## hydroxylated rutile SnO₂(110), 4.7 OH_t and 4.7 OH_b per nm², surface O atom (bonded to 2 Sn, and to Ga of the adsorbate; 0.7 Å below the adsorbate-free surface's top heavy atom; one of 2 alike) beside the adsorbed product of the step O-H* + O-GaEt2* → (O)2GaEt* + C2H6 (earlier: GaEt3 binds at O-H and loses Et as C2H6), surface concentration Γ = 0.78 nm⁻²
r2SCAN+rVV10 results
remark: the product may have lower forms
shortest bond length O-Sn: 2.04 Å
longest bond length O-Sn: 2.06 Å
bond length O-Ga (to the adsorbate): 2.17 Å